First-principles data

an extra C atom in amorphous Ti35Si22N43, in one cell, at the most stable site, with nearby atoms Si 1.85, Si 1.85, Si 1.86, Si 1.88 Å away by DFT (r2SCAN) (remark: a most stable site has a host atom moved to another place, and a lower one may have been missed; a learned potential made the glass) => carbon vibrational wavenumber in the fixed host (lowest of three modes) 673 1/cm, intermediate of the three vibrational eigenfrequencies of the C atom in a static host 710 1/cm, highest of the three C vibrational frequencies with host atoms fixed 839 1/cm